Calculated properties

Within r²SCAN+rVV10, a Si atom (bonded to 4 Br, and to 2 O of the surface) of intact adsorbed SiBr4 on a-HfO₂ with OH coverage of 6.7 nm⁻² (adsorbate coverage of 0.84 per nm²) (remark: one small patch, and a learned potential made the glass; at best metastable, as a reacted form is lower) is found to have a shortest Si–Br bond length of 2.33 angstrom, a max. Si-Br bond distance of 2.50 angstrom, a d_min(Si_ads–O_surf) of 1.78 angstrom, a d_max(Si–O_surf) of 1.79 angstrom and a z − z(top heavy atom of the adsorbate-free surface) of 0.2 angstrom.